Computed values

Zr2TaSiC4 (P3m1, #156), P substitutional on Si (P_Si), 1 in every 4 substituted; rMS-RPBEl; density of electronic states g(E) within roughly 0.4 eV on either side of the Fermi level: 0.346 states/eV per atom
Mn2AuC (R-3m), (11-20) surface, 4.3 Å film; HSE06 hybrid DFT (remark: doubtful); work function: 4.06 eV
Sn6Te3SeS4 (P1); GGA-PBEsol; mass density: 5.551 g/cc; ⟨dNN⟩: 2.754 angstrom; lattice parameter along the a axis: 7.812 angstrom; b-axis length: 7.879 angstrom; c-axis lattice parameter: 7.909 angstrom; mean Te–neighbor distance (5 nearest neighbors): 3.089 angstrom
SrMgAl4 (P6/mmm, #191); MS2; density of electronic states g(E) within roughly 0.4 eV on either side of the Fermi level: 0.456 states/eV per atom
(100)-oriented V7Ge surface (I4/mmm, #139), thickness t = 4.2 Å; HSE06 hybrid DFT; density of electronic states g(E) within roughly 0.2 eV on either side of the Fermi level: 0.542 states/eV per atom
(110)-oriented Ti4Ru5Si surface (P4/mmm, #123), thickness t = 8.6 Å; GGA-PBEsol (remark: doubtful); density of electronic states g(E) within roughly 0.2 eV on either side of the Fermi level: 0.600 states/eV per atom
(001)-oriented YCo2In surface (Pmma, #51), thickness t = 7.1 Å; HSE06 hybrid DFT (remark: doubtful: it includes the strain energy of another functional's geometry); specific surface energy: 0.90 J/m2
(110)-oriented Ga2Al3O8 surface (C2/m, #12), thickness t = 14.5 Å; GGA-PBEsol; density of electronic states g(E) within roughly 0.2 eV on either side of the Fermi level: 0.450 states/eV per atom
Ca2GeS4 (P2_1, #4), neutral S-site vacancy (V_S) (site 1 of 4), 28-atom simulation cell; HSE06 hybrid DFT; largest displacement magnitude among host-lattice atoms: 0.546 angstrom
Fe2Pd8Au (C2/m, #12); GGA-PBEsol; polycrystalline longitudinal sound velocity: 4.822 km s⁻¹; S-wave velocity of the polycrystalline material: 2.343 km s⁻¹; Debye temperature from elastic constants: 322.3 K
SrPd2GaSi (P4/nmm), (100) surface, 8.6 Å film; r2SCAN meta-GGA; ⟨dNN⟩: 2.591 angstrom; slab thickness between the outermost nuclei: 6.687 angstrom; smallest interatomic separation: 2.361 angstrom
Ba3TaTi2O9 (P-3m1, #164); GGA-PBEsol; density of electronic states g(E) within roughly 0.4 eV on either side of the Fermi level: 0.209 states/eV per atom; BaTiO3–BaTaO3 mixing energy (Pm-3m endmembers as reference): -44.6 meV atom⁻¹
IrRhCoCu (P3m1, #156), Pt substitutional on Co (Pt_Co), 1 in every 9 substituted; MACE-MPA-0 (machine-learned potential); substitution energy E_sub: 0.03 eV
SnGe4Si (P1, #1), In substitutional on Sn (In_Sn) (next to 2 Ge and 2 Si), 1 in every 4 substituted; rev-vdW-DF2; density of electronic states g(E) within roughly 0.4 eV on either side of the Fermi level: 0.160 states/eV per atom
Ca2IrInN (P4/mmm, #123), O substitutional on N (O_N), 1 in every 6 substituted; HSE06 hybrid DFT; density of electronic states g(E) within roughly 0.4 eV on either side of the Fermi level: 0.331 states/eV per atom
ordered Sr0.8Ca0.2S (I4/mmm, #139), neutral interstitial H (H_i), 30-atom simulation cell; r2SCAN meta-GGA; calculated maximum bandgap in the neighbourhood of the Fermi energy: 1.122 eV; calculated highest occupied to lowest unoccupied eigenvalue gap: 0.922 eV
tetragonal scheelite BiVO4 (I41/a), Zn substituting for Bi, 25% Zn; GGA-PBEsol; calculated maximum bandgap in the neighbourhood of the Fermi energy: 1.960 eV; calculated highest occupied to lowest unoccupied eigenvalue gap: 0.000 eV
Ca5MnP4 (Cm, #8), neutral Mn-on-Ca antisite defect (Mn_Ca) (site 3 of 5), 30-atom simulation cell; r2SCAN meta-GGA (remark: not the ground state); mean outward relaxation of the nearest neighbours around the defect: -0.051 angstrom; largest displacement magnitude among host-lattice atoms: 0.253 angstrom
(10-10)-oriented Mg3ZrCu4 surface (R-3m, #166), thickness t = 5.1 Å; r2SCAN meta-GGA (remark: doubtful: the cells may differ in a second way, such as a distortion that only some of them made, so their differences needn't come from the stated change); density of electronic states g(E) within roughly 0.2 eV on either side of the Fermi level: 0.614 states/eV per atom
Ti12Cu3Ni (I4/mmm, #139); r2SCAN meta-GGA; calculated bandgap energy: 0.00 eV
(010)-oriented MgBe2Te3 surface (Cc, #9), thickness t = 12.6 Å; HISS; E_vac − E_CBM: 2.95 eV
La3Y5S8 (R-3m), neutral La vacancy, 32-atom cell, from the pure elements; r²SCAN+SOC (remark: doubtful: it includes the strain energy of another functional's geometry); formation energy E_f: 1.59 eV
Ru2Co3Ni2 (Cm, #8), neutral Ni-site vacancy (V_Ni) (next to 6 Co, 2 Ni and 4 Ru), 28-atom simulation cell; GGA-PBEsol; mean outward relaxation of the nearest neighbours around the defect: -0.029 angstrom; largest displacement magnitude among host-lattice atoms: 0.064 angstrom
WSnS2Se2 (Cm, #8), two-dimensional crystal, 2L; HISS; density of electronic states g(E) within roughly 0.2 eV on either side of the Fermi level: 0.243 states/eV per atom
TiAu2Al, (110) film, about 9 Å thick; GGA-PBEsol; work function: 4.42 eV
NbW4CrN6 (P-6m2, #187), neutral N-site vacancy (V_N) (next to 6 W), 48-atom cell, chemical potentials of the pure elements; r2SCAN meta-GGA (remark: not the ground state; doubtful: the cells may differ in a second way, such as a distortion that only some of them made, so their differences needn't come from the stated change); formation energy E_f: 0.26 eV
B19 TiAu, Hf substitutional on Ti (Hf_Ti), 1 in every 16 substituted; optPBE-vdW (remark: doubtful: it includes the strain energy of another functional's geometry); substitution energy E_sub: -0.09 eV
La2Zr2O5Te2 (I4/mmm); SevenNet-0 (machine-learned potential) (remark: without LO-TO splitting); highest Γ-point phonon frequency: 613 1/cm
(0001)-oriented V4Mo surface (R-3m, #166), thickness t = 8.7 Å; HSE06 hybrid DFT; density of electronic states g(E) within roughly 0.2 eV on either side of the Fermi level: 0.763 states/eV per atom
IrIBr2 (C2, #5); rVV10; E_form: -0.54 eV/atom
(010)-oriented Ti3VC2N2 surface (C2/m, #12), thickness t = 7.5 Å; r²SCAN+D3(BJ); specific surface energy: 3.58 J/m2
Sn2PtSe6 (R-3, #148), two-dimensional crystal, 2L; HSEsol; electron effective mass m*: 0.66 m0